Simulation summary

ωB97X-D3(BJ) run on gaseous IrH(Me-amd)(SiHCl2)(CO)2, Me-amd: N,N'-dimethylacetamidinate finished: dipole moment = 5.54 D